Computed values

* inward hopping of C at the Nb (110) facet, 1.6 C atoms/nm², from its most stable site on the surface to that up to 2.15 Å deep: r2SCAN+rVV10 on rescaled rev-vdW-DF2 geometries overall barrier (without zero-point energy) 1.13 eV
* hydroxylated m-HfO2(-111) with terminal and bridging OH coverages of 2.3 and 2.3 nm⁻², respectively, etch step *Hf + *OH + HBr(g) → *Hf-Br + H2O(g) (HBr turning OH into H2O), 1.31 nm² cell: HSE06-D3(BJ)//r2SCAN+rVV10 (remark: not checked against measurements; no saddle was found; the barrier from the intact adsorbed state is unknown) overall barrier (largest rise from any state to a later one, desorption included) 1.14 eV